Simulation summary

| formula | space group | functional | result |
|---|---|---|---|
| MnW3B8 | Pm | SevenNet-l3i5 (machine-learned potential) | shear modulus (Hill average) 128.1 GPa; Young's modulus (Hill average) 337.9 GPa; highest zone-centre vibration of the computed cell 811.3 cm⁻¹; energy of mixing from MnB2 and WB2 in the R-3m structure -24.52 meV/atom; Poisson's ratio (Hill average) 0.319; longitudinal speed of sound in a polycrystal 6.734 km/s |
| Ta3Ir3RuAl | I4/mmm | PET-OMat-S (machine-learned potential) | shear modulus (Hill average) 96.06 GPa; Young's modulus (Hill average) 255.0 GPa; highest zone-centre vibration of the computed cell 351.6 cm⁻¹; energy of mixing from Ta3Ru4Al and Ta3Ir4Al in the P4/mmm structure 14.39 meV/atom; Poisson's ratio (Hill average) 0.327; longitudinal speed of sound in a polycrystal 4.736 km/s |
| trigonal AlGeO3 | P-31m, trigonal | DFT-HSE06 | shear modulus (Hill average) 78.87 GPa; Young's modulus (Hill average) 200.5 GPa; elastic constant C11 336.1 GPa; elastic constant C12 92.03 GPa; elastic constant C13 68.54 GPa; elastic constant C33 216.8 GPa |
| cubic SrIrSi | P2_13, cubic | PET-MAD-S 1.6 (machine-learned potential) | shear modulus (Hill average) 29.66 GPa; Young's modulus (Hill average) 80.82 GPa; elastic constant C11 125.2 GPa; elastic constant C12 84.23 GPa; elastic constant C44 38.04 GPa; Poisson's ratio (Hill average) 0.362 |